First-principles data

| compound | symmetry | system | method | net moment [μB per atom] | experiment |
|---|---|---|---|---|---|
| Na2MnF4 | Fmmm | - | DFT (LDA) | 0.0 | - |
| KCrTeO6 | P312 | at 5 GPa | LAK | 0.1 | - |
| Mo2Y2O7 pyrochlore | - | (001) biaxial strain, ε = +1% | DFT-PBEsol | 0.4 | - |
| PbCuDy | #216 | - | PBEsol+SOC | 1.6 | - |
| ZnCu2Mn | #123 | (001) biaxial strain, ε = -0.5% | DFT-r2SCAN | 0.0 | - |
| URb2Br6 | #225 | - | HSE06+SOC | 0.2 | - |
| Ni4PdAuFe2 | #123 | - | BEEF-vdW | 1.1 | - |
| Co3Nb | #139 | - | MVS | 0.7 | Co3Nb (C15, Fd-3m): saturation moment per atom = 0.128 μB |
| HfMo2CrN4 | P3m1 | - | SCAN | 0.0 | - |
| Ni3FeS4 | #215 | (001) biaxial strain, ε = +1% | DFT (LDA) | 0.1 | - |
| Co4W3Ta2 | #164 | in the Ta2W3Mo4 lattice | DFT-r2SCAN | 0.9 | - |
| Cu8Co3 | #12 | - | DFT-PBEsol | 0.4 | - |